Computed values

Compound & Functional & Minimum Nb distance at the step's foot [angstrom] & QTAIM charge at the foot of the step [e] & Magnitude of the Hirshfeld spin moment at the step's foot [μ_B] \\
\hline
Pd/Nb(110), single adatom at a close-packed step & PBEsol & 2.54 & -0.85 & 0.00 \\